Computed values

formula, space group, method, result
Cs2NiBi2, Cmcm, r2SCANh, calculated minimum direct band gap 1.134 eV
Hf4CN, Cmmm, HSE06, calculated electronic band gap 0.00 eV